DFT results

formula, system, theory, remark, "O 1s binding energy shift without final-state effects, relative to the O average in the defect-free film [eV]", defect-induced initial-state shift in the O 1s binding energy of the same atom [eV]
InGaZnO4 quenched into the amorphous state at 270 K ps⁻¹, "O atom (bonded to 2 In and 1 Zn; 2.89 Å from the defect) at interstitial H (charge -1; as H on metal; nearest metals In at 1.8 Å, In at 2.8 Å, Zn at 3.1 Å, Ga at 3.1 Å and Zn at 3.3 Å)", r²SCAN, "not checked against measurements; a learned potential made the glass; usually not the lowest form at this charge; without the cell's charged background, about 0.2 eV higher per unit of positive charge; with the core hole its sign may differ", -0.66, -0.45
amorphous In-Ga-Zn oxide (In:Ga:Zn = 2:1:2), "O atom (bonded to 1 In, 1 Ga and 1 Zn; 3.58 Å from the defect) at an O vacancy holding two H (charge +2; as one H on metal and a hydroxyl; the missing O was bonded to 2 In and 2 Zn; nearest metals In at 2.2 Å, In at 2.6 Å, Zn at 2.7 Å, Zn at 3.0 Å and In at 3.8 Å)", r²SCAN, "not checked against measurements; a learned potential made the glass; the structure isn't a minimum in HSE06; without the cell's charged background, about 0.2 eV higher per unit of positive charge; with the core hole its sign may differ", -0.29, 0.00
amorphous In-Zn oxide (In:Zn = 2:1), "O atom (bonded to 3 In and 1 Zn; 3.05 Å from the defect) at an O vacancy holding one H (charge -1; as H on metal; the missing O was bonded to 3 In and 1 Zn; nearest metals Zn at 1.8 Å, In at 1.8 Å, In at 2.2 Å, Zn at 2.9 Å and In at 3.2 Å)", r²SCAN, "not checked against measurements; a learned potential made the glass; it may ionize in a larger cell; metals trap two of the electrons, and in HSE06 such forms are almost never as stable as charge +1; without the cell's charged background, about 0.2 eV higher per unit of positive charge; with the core hole its sign may differ", -0.13, 0.25
amorphous In-Ga-Zn-O (In:Ga:Zn = 5:1:3), "O atom (bonded to 4 In; 3.31 Å from the defect) at an O vacancy holding one H (charge -1; as H on metal; the missing O was bonded to 1 Ga and 2 Zn; nearest metals In at 1.6 Å, In at 1.8 Å, Zn at 1.9 Å, Zn at 3.5 Å and In at 3.6 Å)", r²SCAN, "not checked against measurements; a learned potential made the glass; it may ionize in a larger cell; metals trap two of the electrons, and in HSE06 such forms are almost never as stable as charge +1; without the cell's charged background, about 0.2 eV higher per unit of positive charge; with the core hole its sign may differ", -0.17, -0.07
amorphous In-Ga-Zn-O (In:Ga:Zn = 10:1:1), "O atom (bonded to 3 In and 1 Ga; 3.52 Å from the defect) at an O vacancy (charge +2; the missing O was bonded to 3 In and 1 Zn; nearest metals Zn at 2.1 Å, In at 2.2 Å, In at 2.3 Å, In at 2.3 Å and Ga at 3.4 Å)", r²SCAN, "not checked against measurements; a learned potential made the glass; without the cell's charged background, about 0.2 eV higher per unit of positive charge; with the core hole its sign may differ", 0.06, -0.10
amorphous In-Ga-Zn oxide (In:Ga:Zn = 4:2:3), "O atom (bonded to 3 In and 1 Zn; 3.29 Å from the defect) at an O vacancy (charge 0; the missing O was bonded to 3 In and 1 Zn; nearest metals Zn at 1.8 Å, In at 2.1 Å, In at 2.6 Å, In at 2.7 Å and Ga at 3.1 Å)", r²SCAN, not checked against measurements; a learned potential made the glass; with the core hole its sign may differ, 0.27, 0.15
amorphous ternary oxide containing indium and zinc in a mole ratio of 1 to 1, "O atom (bonded to 2 In and 2 Zn; 3.56 Å from the defect) at an O vacancy (charge +2; the missing O was bonded to 1 In and 3 Zn; nearest metals Zn at 1.9 Å, In at 2.1 Å, Zn at 2.2 Å, Zn at 3.1 Å and Zn at 3.2 Å)", r²SCAN, "not checked against measurements; a learned potential made the glass; without the cell's charged background, about 0.2 eV higher per unit of positive charge; with the core hole its sign may differ", -0.44, -0.17
amorphous In-Ga-Zn oxide (In:Ga:Zn = 5:1:6), "O atom (bonded to 1 Ga and 3 Zn; 3.54 Å from the defect) at an O vacancy (charge +2; the missing O was bonded to 2 In and 2 Zn; nearest metals In at 2.2 Å, Zn at 2.2 Å, Zn at 2.2 Å, In at 2.3 Å and Zn at 3.6 Å)", r²SCAN, "not checked against measurements; a learned potential made the glass; includes a lasting rearrangement of the glass; without the cell's charged background, about 0.2 eV higher per unit of positive charge; with the core hole its sign may differ", 0.15, 0.00
amorphous ternary oxide containing indium and zinc in a mole ratio of 1 to 3, "O atom (bonded to 1 In and 3 Zn; 2.74 Å from the defect) at an O vacancy holding two H (charge 0; as two H on metals; the missing O was bonded to 1 In and 3 Zn; nearest metals Zn at 1.9 Å, Zn at 2.1 Å, Zn at 2.2 Å, In at 2.3 Å and Zn at 3.0 Å)", r²SCAN, not checked against measurements; a learned potential made the glass; with the core hole its sign may differ, 0.20, -0.02
amorphous In-Ga-Zn-O (In:Ga:Zn = 1:2:1), "O atom (neighbours Ga at 1.85 Å (which has 4 O), Ga at 1.85 Å (4 O), Ga at 2.04 Å (6 O); 2.68 Å from the defect) at an O vacancy (charge +2; the missing O was bonded to 2 In and 1 Ga; nearest metals In at 2.4 Å, Ga at 2.6 Å, Ga at 2.8 Å, In at 3.0 Å and Ga at 3.2 Å)", r²SCAN, "not checked against measurements; a learned potential made the glass; without the cell's charged background, about 0.2 eV higher per unit of positive charge; with the core hole its sign may differ", 0.47, 0.46
amorphous In-Ga-Zn-O (In:Ga:Zn = 1:3:2), "O atom (bonded to 1 In, 2 Ga and 1 Zn; 2.23 Å from the defect) at an O vacancy holding one H (charge -1; as H on metal; the missing O was bonded to 3 Ga and 1 Zn; nearest metals Ga at 2.0 Å, Ga at 2.2 Å, Ga at 2.4 Å, Zn at 2.4 Å and Ga at 3.0 Å)", r²SCAN, "not checked against measurements; a learned potential made the glass; it may ionize in a larger cell; metals trap two of the electrons, and in HSE06 such forms are almost never as stable as charge +1; includes a lasting rearrangement of the glass; without the cell's charged background, about 0.2 eV higher per unit of positive charge; with the core hole its sign may differ", 0.63, 0.00
amorphous ternary oxide containing gallium and zinc in a mole ratio of 5 to 1, "O atom (bonded to 3 Ga; 2.60 Å from the defect) at an O vacancy holding one H (charge -1; as H on metal; the missing O was bonded to 2 Ga and 2 Zn; nearest metals Ga at 1.4 Å, Ga at 1.7 Å, Ga at 2.1 Å, Ga at 3.0 Å and Ga at 3.6 Å)", r²SCAN, "not checked against measurements; a learned potential made the glass; metals trap two of the electrons, and in HSE06 such forms are almost never as stable as charge +1; without the cell's charged background, about 0.2 eV higher per unit of positive charge; with the core hole its sign may differ", -0.25, -0.04